{"compound": "CoPd₂Si₆", "space_group": "P-3m1", "method": "PBEsol", "formation energy [eV atom⁻¹]": -0.39}
{"compound": "Sr₂TiSnO₆", "space_group": "P4/mmm", "method": "LDA", "remark": "doubtful: it includes the strain energy of another functional's geometry", "formation energy [eV atom⁻¹]": -3.04}
{"compound": "ZrTi₂SnS₈", "space_group": "C2/m", "method": "r2SCAN+rVV10", "remark": "doubtful: it includes the strain energy of another functional's geometry", "formation energy [eV atom⁻¹]": -1.33}
{"compound": "Cd₅SSe₂Te₂", "space_group": "Imm2", "method": "PET-MAD-S 1.6 (machine-learned potential)", "formation energy [eV atom⁻¹]": -0.55}
{"compound": "Sr2Fe2OS2F2", "space_group": "I4/mmm", "method": "rSCAN", "remark": "doubtful: it includes the strain energy of another functional's geometry", "formation energy [eV atom⁻¹]": -2.37}
{"compound": "PbSnSSe", "space_group": "R3m", "method": "BLYP", "remark": "doubtful: it includes the strain energy of another functional's geometry", "formation energy [eV atom⁻¹]": -0.42}
{"compound": "V₄Mn₂Fe₃O₁₈", "space_group": "P-1", "method": "PBE+U", "formation energy [eV atom⁻¹]": -2.00}
{"compound": "CuO", "space_group": "P42/mmc", "method": "PBEsol", "formation energy [eV atom⁻¹]": -0.65, "experiment": "CuO (tenorite, C2/c): formation enthalpy -157.3 kJ/mol (298 K)"}
{"compound": "Pb₂CdSeTe₂", "space_group": "I4mm", "method": "PET-OMat-S (machine-learned potential)", "formation energy [eV atom⁻¹]": -0.40}
{"compound": "Al₄As₃P", "space_group": "P-43m", "method": "PBE+D3(BJ)", "formation energy [eV atom⁻¹]": -0.47}
{"compound": "Gd₃CuGeS₇", "space_group": "P6₃", "method": "PBE+U", "formation energy [eV atom⁻¹]": -1.72}
{"compound": "PbSiCTe", "space_group": "R3m", "method": "rVV10", "formation energy [eV atom⁻¹]": 0.61}
{"compound": "PtCoNi₂Ge₂Si₂", "space_group": "Pm", "method": "PET-OMat-S (machine-learned potential)", "formation energy [eV atom⁻¹]": -0.40}
{"compound": "GeS", "space_group": "F-43m", "method": "PET-OMat-S (machine-learned potential)", "remark": "doubtful: it includes the strain energy of another functional's geometry", "formation energy [eV atom⁻¹]": 0.01, "experiment": "GeS (Pnma): formation enthalpy -69 kJ/mol (298 K)"}
{"compound": "SrTiO₃", "space_group": "P4mm", "method": "PBEsol", "formation energy [eV atom⁻¹]": -3.24, "experiment": "SrTiO3 (cubic, Pm-3m): formation enthalpy -1670.7 kJ/mol (298 K)"}
{"compound": "TiVS₃Se", "space_group": "P3m1", "method": "PBE+D3(BJ)", "formation energy [eV atom⁻¹]": -1.04}
{"compound": "AlYLu₂O₆", "space_group": "R32", "method": "PBE", "remark": "doubtful: it includes the strain energy of another functional's geometry", "formation energy [eV atom⁻¹]": -3.13}
{"compound": "Na2SiO3", "space_group": "Cmc21", "method": "r²SCAN", "remark": "doubtful: it includes the strain energy of another functional's geometry", "formation energy [eV atom⁻¹]": -2.59, "experiment": "formation enthalpy -1554.9 kJ/mol (298 K)"}
{"compound": "Fe₄Co₃Pt", "space_group": "P4/mmm", "method": "AM05", "formation energy [eV atom⁻¹]": -0.04}
{"compound": "HfSi₂GeO₈", "space_group": "P-1", "method": "PBEsol", "formation energy [eV atom⁻¹]": -2.67}
{"compound": "Li₂ZrWO₆", "space_group": "R3", "method": "PBE", "formation energy [eV atom⁻¹]": -2.56}
{"compound": "KLiGe₂", "space_group": "Imm2", "method": "PBEsol", "formation energy [eV atom⁻¹]": 0.16}
{"compound": "NbWS2Se2", "space_group": "P3m1", "method": "PBE", "remark": "doubtful: it includes the strain energy of another functional's geometry", "formation energy [eV atom⁻¹]": -0.80}
{"compound": "BaTiF6", "space_group": "R-3", "method": "PBE", "formation energy [eV atom⁻¹]": -3.63}
{"compound": "Mg₂SiO₄", "space_group": "I4/mmm", "method": "RPBE", "remark": "doubtful: it includes the strain energy of another functional's geometry", "formation energy [eV atom⁻¹]": -2.20, "experiment": "Mg2SiO4 (Pnma): formation enthalpy -2174 kJ/mol (298 K)"}
{"compound": "W₄S₅Se₃", "space_group": "Pm", "system": "Pm ordering, 40% unlike pairs", "method": "PBEsol", "remark": "doubtful: it includes the strain energy of another functional's geometry", "formation energy [eV atom⁻¹]": -0.78}
{"compound": "TiZn₂", "space_group": "P6₃/mmc", "method": "BLYP", "remark": "doubtful: it includes the strain energy of another functional's geometry", "formation energy [eV atom⁻¹]": -0.12}
{"compound": "AgHgH₃", "space_group": "Pm-3m", "method": "PBE", "remark": "doubtful: it includes the strain energy of another functional's geometry", "formation energy [eV atom⁻¹]": 0.72}
{"compound": "NbV3C4", "space_group": "Pm-3m", "method": "PET-OMat-S (machine-learned potential)", "formation energy [eV atom⁻¹]": -0.42}
{"compound": "Co₂SSe", "space_group": "P3m1", "method": "rev-vdW-DF2", "formation energy [eV atom⁻¹]": -0.25}
{"compound": "InAl4BN6", "space_group": "P3m1", "method": "PBEsol", "formation energy [eV atom⁻¹]": -0.97}
{"compound": "TiTaMoAl₉", "space_group": "Fmm2", "method": "RPBE", "remark": "doubtful: it includes the strain energy of another functional's geometry", "formation energy [eV atom⁻¹]": -0.35}